DFT results

| Formula | Case | Method | Remark | Energy of the heaped or upright form less the flat-lying form [eV] |
|---|---|---|---|---|
| W_2 adsorbed on NH-for-N substituted TiN(111) (the next N layer fully replaced by NH) | unreacted with the surface | r²SCAN+rVV10 | this method missed its lab check; rests on an intact structure that is metastable against reacting with the surface; an idealized termination | 1.12 |
| a 5-atom Mo cluster on graphene | unreacted with the surface | r²SCAN+rVV10 | this method missed its lab check | -1.88 |
| Ir4 cluster on Ir(111) | unreacted with the surface | r²SCAN+rVV10 | this method missed its lab check; a larger cell may hold a lower, longer shape | 0.63 |
| cluster of 6 Cu atoms on the bare GaAs(110) surface | unreacted with the surface | DFT (PBEsol) | the same calculation in r2SCAN+rVV10 missed its lab check; an atom lies within the surface; a larger cell may hold a lower, longer shape; rests on an intact structure that is metastable against reacting with the surface; the flat form isn't level | -0.60 |
| 4-atom Pt nanocluster on adsorbate-free beta-Si3N4(0001) | unreacted with the surface | rev-vdW-DF2 | the same calculation in r2SCAN+rVV10 missed its lab check; the surface is metastable, as it has a lower form | 0.63 |
| a 3-atom Al cluster on Si(111), with one CH3 on each top Si atom | unreacted with the surface | DFT (PBEsol) | the same calculation in r2SCAN+rVV10 missed its lab check | -0.06 |
| supported Cu_4 cluster on surface-fluorinated α-Al2O3(0001) carrying 15.3 bridge-bonded F atoms/nm² | unreacted with the surface | HSE06+D3(BJ)//r²SCAN+rVV10 | the same calculation in r2SCAN+rVV10 missed its lab check | -0.02 |
| cluster of 4 Sb atoms on the bare AlN(10-10) surface | unreacted with the surface | HSE06+D3(BJ)//r²SCAN+rVV10 | the same calculation in r2SCAN+rVV10 missed its lab check | 1.72 |
| a 4-atom Ir cluster on α-cristobalite SiO2(101) with 4.9 F per nm² | unreacted with the surface | rev-vdW-DF2 | the same calculation in r2SCAN+rVV10 missed its lab check; rests on an intact structure that is metastable against reacting with the surface; the flat form isn't level | -1.47 |
| Cu3 supported on 4H-SiC(0001) with one H bonded to every surface Si atom | unreacted with the surface | rev-vdW-DF2 | the same calculation in r2SCAN+rVV10 missed its lab check; rests on an intact structure that is metastable against reacting with the surface | -0.55 |
| a 4-atom Mn cluster on Ru(0001) | unreacted with the surface | RPBE | the same calculation in r2SCAN+rVV10 missed its lab check | 1.52 |
| a 6-atom Co cluster on bare θ-TaN(0001), ending in Ta | unreacted with the surface | r²SCAN+rVV10 | this method missed its lab check; the program warned about an electronic state; the slab's magnetism may be an artefact | 1.53 |
| 6-atom Au nucleus on an Al(111) substrate | unreacted with the surface | RPBE | the same calculation in r2SCAN+rVV10 missed its lab check; a larger cell may hold a lower, longer shape | 0.39 |
| a 5-atom Ni cluster on Ag(111) | unreacted with the surface | r²SCAN+rVV10 | this method missed its lab check | -0.29 |
| a 4-atom Sb cluster on bare monoclinic HfO2(-111) | unreacted with the surface | rev-vdW-DF2 | the same calculation in r2SCAN+rVV10 missed its lab check; the flat form isn't level | -0.47 |
| 4-atom Mg nucleus on a W(110) substrate | unreacted with the surface | r²SCAN+rVV10 | this method missed its lab check | 1.70 |